Computed values

## beta-Si$_3$N$_4$, V$_\text{Si}^{0}$ defect, supercell size: 28 atoms
DFT-r2SCAN results
net spin moment of the cell: 3.999 μB